Simulation summary

At the DFT-PBEsol level, Al2GaAs3 (space group Imm2, no. 44) (remark: doubtful) shows an electron band mass of 0.33 m₀.

According to MACE-MPA-0 (machine-learned potential), In3PSb2 (space group I-4m2, no. 119) has an elastic stiffness coefficient c44 of 26.27 GPa.

At the DFT-PBE level, In5GaN6 (space group Pmm2, no. 25) ((001)-plane biaxial strain: +3%) shows an atomic volume of 15.6 A^3/atom.

At the DFT (LDA) level, GeScInTe4 (space group R3m, no. 160) (remark: without LO-TO splitting) shows a highest Γ-point phonon frequency of 243 cm^-1.

According to DFT-PBE, MoNiSi (space group F-43m, no. 216) has an atomic volume of 14.7 A^3/atom.

According to DFT-PBEsol, La2ScAlO6 (space group I4/m, no. 87) ((100)-plane biaxial strain: +1.5%) has an atomic volume of 12.1 A^3/atom.

According to DFT-PBE, MgZnO2 (space group Cm) (+1% uniaxial strain along [100]) has a unit-cell edge length a of 11.99 Å, a b-axis lattice constant of 3.292 Å, a cell parameter along the c axis of 7.723 Å, a theoretical density of 4.104 g/cm3, a ⟨d_NN⟩ of 1.992 Å and a minimum first-shell coordination distance d_min of Zn of 1.993 Å.

According to DFT-PBE, AuScO2 (space group P3m1, no. 156) (remark: doubtful: it includes the strain energy of another functional's geometry) has a formation energy per atom of -1.64 eV atom⁻¹.

According to WC, ScGaAl2N4 (space group P3m1) has an electron band mass of 0.26 m₀.

According to DFT-PBEsol, Cd2BVO6 (space group R3, no. 146) has a formation energy per atom of -1.82 eV atom⁻¹.

According to revPBE, half-Heusler IrMnSb (space group F-43m, no. 216) (uniaxial strain ∥ [001]: +1.2%) has a magnetic moment of 1.03 μB per atom. As measured, unstrained IrMnSb (C1_b half-Heusler, F-43m) has a saturation moment per atom of 1.27 μB.

At the DFT-PBE level, Li2MnV3O8 (space group P6_3mc, no. 186) shows a unit-cell edge length a of 5.758 Å, a cell parameter along the c axis of 9.765 Å, a theoretical density of 4.141 g/cm3, a ⟨d_NN⟩ of 1.921 Å, a minimum first-shell coordination distance d_min of O of 1.805 Å and a maximum first-shell bond length around oxygen of 2.184 Å.